DFT results

otherwise H-terminated Si(110), band of the antisymmetric deformation of CH3 bonded to Si (mixed with the antisymmetric deformation of CH3 bonded to Ga; 2 modes per cell) at the reacting site after the step Ga(CH3)3(g) → Ga(CH3)2* + CH3* (at two bonded surface atoms (bare Si and bare Si)), 1.3 nm² cell
functional: GGA-PBEsol
remark: the product may have lower forms
intensity-weighted average harmonic wavenumber: 1369 cm⁻¹

amorphous In-Ga-Zn-O (In:Ga:Zn = 1:2:1), O atom (bonded to 1 In and 2 Ga; to 2 In and 2 Ga without the defect; 3.07 Å from the defect) at an O vacancy with one H 2.3 Å away (charge -1; as H on metal; the missing O was bonded to 1 In, 2 Ga and 1 Zn; the metals nearest to the vacant site are Ga at 1.6 Å, In at 1.7 Å, Ga at 2.5 Å, Zn at 2.6 Å and In at 3.7 Å)
functional: r²SCAN
remark: such values missed their lab check; a learned potential made the glass; metals trap two of the electrons, and in HSE06 such forms are almost never as stable as charge +1
oxygen-17 quadrupolar coupling C_Q: 4.20 MHz
EFG asymmetry parameter η: 0.53